Calculated properties

1. CH2C(CH2)NH2* → CH2C(CH2)NH* + H* on η2-CuAl(001) (Al/Cu-terminated, axis convention b < c < a): rev-vdW-DF2 N-H distance in the transition state (breaking bond) 1.42 Å, magnitude of the transition state's imaginary frequency (rigid slab) 950 cm-1, net Bader charge on the adsorbate in the transition state -1.34 e, zero-point correction to the forward barrier -0.21 eV
2. single Co adatom on Cu(111) with 0.25 ML Mo substituted into the top layer: transition-state theory on PBEsol (remark: not checked against measurements; a lower route may have been missed; functionals disagree on its spin; the added element's arrangement is assumed) rate per path of hopping in the easiest direction (25 °C) 91000 s⁻¹, rate per path of hopping in the easiest direction (100 °C) 2.9e+06 s⁻¹, rate per path of hopping in the easiest direction (250 °C) 1.5e+08 s⁻¹, rate per path of hopping in the easiest direction (400 °C) 1.3e+09 s⁻¹
3. C on Si's site with added H near the interface of nitrided SiO2 on 4H-SiC(11-20), Δz = 6.8 Å into 4H-SiC from interface 1: DFT-r2SCAN (remark: one site in one model; the passivant doesn't stay bonded at the defect; this method missed its lab check) C-H bond length (charge state 0) 1.100 Å, harmonic C-H stretch wavenumber (charge state 0) 2774 cm-1, anharmonic C-H stretch wavenumber (charge state 0) 2472 cm-1, harmonic C-D stretch wavenumber (charge state 0) 2037 cm-1, anharmonic C-D stretch wavenumber (charge state 0) 1878 cm-1
4. Al3Sc (scandium trialuminide) (Pm-3m), Cu₃Au-type, simple shear on the (111) plane in the [-1-12] direction, other stress components relaxed: DFT-r2SCAN (remark: this method missed its lab check; in r2SCAN an instability sets in before the peak) ideal shear strength (first peak of the true stress) 12.8 GPa, ratio of the ideal strength to the shear modulus 0.152
5. bilayer of PtSSe (Se-Pt-S from the bottom) on GaS sliding from AbbA BaC to AbbA CbA stacking, stacking listed bottom to top, anions in uppercase, layers strained to a common in-plane lattice constant: r2SCAN+rVV10 (remark: not checked against measurements; the shear stress is rough) peak interlayer shear stress (out of AbbA BaC stacking) 318 MPa
6. hydroxylated (-111) surface of monoclinic HfO2 with 2.3 terminal and 2.3 bridging OH groups per nm², N atom (bonded to 2 H and C, and to Hf of the surface; donating an H bond to O) of intact adsorbed tBuNH2, adsorbed at an areal density of 0.76/nm²: PBEsol ΔSCF on r2SCAN+rVV10 geometries (remark: its lab check passed, but had no case like this) core-level N 1s binding energy (from the vacuum level of the adsorbate-free surface, calibrated to one measured line) 404.17 eV
7. Nb2N (P-31m), added Ga atom, having taken the site of one N, which it pushed off: DFT-r2SCAN Bader charge of Ga -1.07 e, magnetic moment of Ga 0 μB, relaxation volume 18.4 Å³, shortest Ga-Nb distance 2.38 Å, shortest Ga-N distance 2.74 Å
8. aqueous-phase reaction of HF2⁻/NH4⁺ with the low-k OSG model cluster Si(CH3)2(OH)–OSiH3 that breaks the Si–O bond, associative route in 1 M pre-associated etchant with 3 extra explicit solvent waters: ωB97M-V/C-PCM//B3LYP-D4 (remark: this method missed its lab check; in ωB97M-V/SMD it lies below a neighboring minimum, so is no barrier from that side) Gibbs energy of the second transition state relative to the separated reactants (Si-O breaks and H transfer, 25 °C) 67.1 kJ/mol
9. hexagonal lanthanum sesquioxide (P-3m1), Ni atom occupying a La lattice site (Ni(La)), total spin moment of 5 μB in the +2 charge state and 4 μB in the +1 charge state: DFT-HSE06 (remark: the same atoms are lower as another defect; the spin is unsure; one vibration describes it poorly; such values missed their lab check) effective phonon energy (charge +2, along the +2/+1 configuration coordinate) 15 meV, Huang Rhys factor (charge +1, from the geometry of charge +2) 54, effective phonon energy (charge +1, along the +2/+1 configuration coordinate) 19 meV
10. β-gallium sesquioxide, complex of a Cl atom occupying an O lattice site and a Fe atom occupying a Ga lattice site (Cl(O)–Fe(Ga)), charge +1, spin 5/2, on the O site with 3 Ga at a mean 1.91 Å and the Ga site with 6 O at a mean 2.00 Å, about C1 symmetry, nucleus: Fe with 5 O at 1.93 to 2.13 Å and 1 Cl at 2.40 Å, part of the defect and with the most spin: DD-PBE0 on HSE06 geometries (remark: transition-metal guests' couplings missed their lab check; the orbital term is left out, and may be large) isotropic ⁵⁷Fe hyperfine coupling a -20.7 MHz, axial ⁵⁷Fe hyperfine coupling b (A∥ = a + 2b) -0.07 MHz
11. HCOOH adsorbed on Ir(211) precovered with 1.6 hfac per nm², 1.82 nm² cell, hfac: hexafluoroacetylacetonate: r2SCAN+rVV10//rev-vdW-DF2 (remark: the same calculation in rev-vdW-DF2 missed its lab check on clean surfaces) adsorption energy (negative if bound) -1.71 eV
12. amorphous SiO2 surface at a coverage of 4.1 OH per nm², surface O atom (bonded to Si, and to Ge of the adsorbate; 0.7 Å below the adsorbate-free surface's top heavy atom; one of 2 alike) beside the adsorbed product of the step O-H* + O-GeF3* → (O)2GeF2* + HF (earlier: GeF4 binds at O-H and loses F as HF), adsorbed at an areal density of 0.69/nm²: r2SCAN+rVV10 (remark: one small patch, and a learned potential made the glass; the surface is metastable, as it has a lower form; the product may have lower forms) bond length O-Si 1.62 Å, bond length O-Ge (to the adsorbate) 1.70 Å